At the r2SCAN+rVV10 level, a top Ga atom (originally bonded to 3 O) carrying 2 CF3COO (the surface has 2 H on its O atoms) on bare β-Ga2O3(010) (1.37 nm² cell) (remark: a state may be metastable; the surface is metastable, as it has a lower form) shows a Bader charge of the Ga atom of 1.97 e, an overall QTAIM (Bader) charge of the ligands of -1.42 e, a displacement of the Ga atom away from the surface of 0.28 Å, a minimum bond length of the Ga atom to the surface of 1.78 Å and a Nb(Ga–surface), remaining of 2.